Computed values

* monoclinic Cs2GeSe3 (space group C2/m, no. 12): derived from AMSET without the carriers' screening of phonons (r2SCAN's bands fitted to HSE06's, with spin-orbit coupling), and from the phonons' Boltzmann equation (r2SCAN+rVV10) dimensionless figure of merit at 900 K, optimised over electron concentration, with the phonon thermal conductivity scaled from 300 K 0.188
* monoclinic Ag2SSe3SiZn (space group Cm, no. 8): derived from AMSET without the carriers' screening of phonons (r2SCAN's bands fitted to HSE06's, with spin-orbit coupling), and from the phonons' Boltzmann equation (r2SCAN) dimensionless figure of merit at 900 K, optimised over electron concentration, with the phonon thermal conductivity scaled from 300 K 0.979
* triclinic As4Cu2Mg3O16 (space group P1, no. 1): derived from AMSET without the carriers' screening of phonons (r2SCAN's bands fitted to HSE06's, with spin-orbit coupling), and from the phonons' Boltzmann equation (r2SCAN+U) dimensionless figure of merit at 900 K, optimised over electron concentration, with the phonon thermal conductivity scaled from 300 K 0.0369
* rhombohedral O3PbSi (space group R-3, no. 148): derived from AMSET without the carriers' screening of phonons (r2SCAN's bands fitted to HSE06's, with spin-orbit coupling), and from the phonons' Boltzmann equation (r2SCAN+rVV10) dimensionless figure of merit at 900 K, optimised over electron concentration, with the phonon thermal conductivity scaled from 300 K 0.115
* CdI2-type S2Si: derived from AMSET without the carriers' screening of phonons (r2SCAN's bands fitted to HSE06's, with spin-orbit coupling), and from the phonons' Boltzmann equation (r2SCAN+rVV10) dimensionless figure of merit at 900 K, optimised over electron concentration, with the phonon thermal conductivity scaled from 300 K 0.309
* pyrochlore Y2Ge2O7 (space group Fd-3m): derived from AMSET without the carriers' screening of phonons (r2SCAN's bands fitted to HSE06's, with spin-orbit coupling), and from the phonons' Boltzmann equation (r2SCAN) dimensionless figure of merit at 900 K, optimised over electron concentration, with the phonon thermal conductivity scaled from 300 K 0.076
* spinel In2O4Zn: derived from AMSET without the carriers' screening of phonons (r2SCAN's bands fitted to HSE06's, with spin-orbit coupling), and from the phonons' Boltzmann equation (r2SCAN) dimensionless figure of merit at 900 K, optimised over electron concentration, with the phonon thermal conductivity scaled from 300 K 0.045
* rock-salt MgS: derived from AMSET without the carriers' screening of phonons (r2SCAN's bands fitted to HSE06's, with spin-orbit coupling), and from the phonons' Boltzmann equation (r2SCAN) dimensionless figure of merit at 900 K, optimised over electron concentration, with the phonon thermal conductivity scaled from 300 K 0.158
* Be2SnGeP4 (space group I-4): derived from AMSET without the carriers' screening of phonons (r2SCAN's bands fitted to HSE06's, with spin-orbit coupling), and from the phonons' Boltzmann equation (r2SCAN) dimensionless figure of merit at 900 K, optimised over electron concentration, with the phonon thermal conductivity scaled from 300 K 0.318
* monoclinic InS4Sb (space group P2/m, no. 10): derived from AMSET without the carriers' screening of phonons (r2SCAN's bands fitted to HSE06's, with spin-orbit coupling), and from the phonons' Boltzmann equation (r2SCAN+rVV10) dimensionless figure of merit at 900 K, optimised over electron concentration, with the phonon thermal conductivity scaled from 300 K 0.287
* tetragonal AlCu2InS4 (space group I-4, no. 82): derived from AMSET without the carriers' screening of phonons (r2SCAN's bands fitted to HSE06's, with spin-orbit coupling), and from the phonons' Boltzmann equation (r2SCAN) dimensionless figure of merit at 900 K, optimised over electron concentration, with the phonon thermal conductivity scaled from 300 K 0.275
* orthorhombic GeOSe2Sr (space group P212121, no. 19): derived from AMSET without the carriers' screening of phonons (r2SCAN's bands fitted to HSE06's, with spin-orbit coupling), and from the phonons' Boltzmann equation (r2SCAN+rVV10) dimensionless figure of merit at 900 K, optimised over electron concentration, with the phonon thermal conductivity scaled from 300 K 0.257